First-principles data

Q: What does PBE+D3(BJ) give for Pt$_3$SSe$_5$ (space group P3m1) (+3% biaxial strain in the (0001) plane)?
A: The calculated band gap is 0.00 eV.

Q: What does PBE+D3(BJ) give for NbReS$_2$Te$_2$ (space group P$\bar{6}$m2) (at 4 GPa)?
A: The change in volume is -6.652 %.

Q: What does DFT (PBEsol) give for PbF$_2$ (space group Fm$\bar{3}$m) (remark: doubtful)?
A: The hole mass (harmonic mean over directions) is 4.591 m_e.

Task: estimate the HSEsol result for cubic PbTiO3 (space group Pm-3m) (started as Pmmm).
Answer: calculated band gap 2.64 eV

Task: estimate the DFT (PBEsol) result for SnSi$_6$Ge$_7$ (space group R3) (+0.8% biaxial strain in the (0001) plane) (remark: doubtful).
Answer: mean electron effective mass 0.13 m_e

Task: estimate the DFT (PBE) result for Hf$_4$CrN$_5$ (space group I4/m) (-3% biaxial strain in the (001) plane, other dimensions held).
Answer: density of states within about 0.2 eV of the Fermi level 0.361 states/eV per atom, spin polarisation near the Fermi level 16.06 % and largest spin moment on one atom 2.588 μB

Task: estimate the DFT (PBE) result for a two-dimensional crystal of VSe$_2$ (remark: doubtful).
Answer: net magnetic moment 0.20 μB/atom

Q: What does HSE06 hybrid DFT give for Sc$_4$Ga$_3$BN$_8$ (space group Pm) (at 6 GPa)?
A: The calculated band gap is 3.08 eV.

In the lab, unstrained Pt2Si (ZrH2 type, I4/mmm) shows a = 3.93, c = 5.92 Å. In the lab, unstrained Pt2Si (α, ZrH2 type, I4/mmm) shows a density of 15.196 g/cm³ (at 34 at.% Si, X-ray density).
Q: What does DFT (PBE) give for Pt2Si (space group I4/mmm) (+1.5% uniaxial strain along [001])?
A: The lattice constant a is 3.951 Å, the lattice constant c is 6.108 Å, the density is 14.57 g/cm³, the mean distance to the nearest neighbour is 2.497 Å, the shortest distance from Si to its first shell of neighbours is 2.497 Å and the longest distance from Si to its first shell of neighbours is 2.497 Å.

Task: estimate the DFT (PBEsol) result for CdHg$_2$Se$_2$Te (space group Imm2).
Answer: formation energy -0.18 eV/atom

Task: estimate the vdW-DF-cx result for AlB$_2$N$_3$ (space group Cm).
Answer: volume 9.4 Å³/atom

Task: estimate the DFT (PBE) result for TiPt$_3$Si$_4$ (space group Pm) (-1.5% biaxial strain in the (001) plane).
Answer: energy relative to the unstrained cell 5.069 meV/atom and mean in-plane stress, positive in tension -3.581 GPa